Computed values

Formula; Space group; Case; Functional; Remark; Maximum atom-resolved spin moment [μ_B]
rhombohedral RaSnF6; R-3; neutral point defect v_F, supercell of 24 atoms; PBEsol; doubtful: two programs disagree under PBEsol; 0.156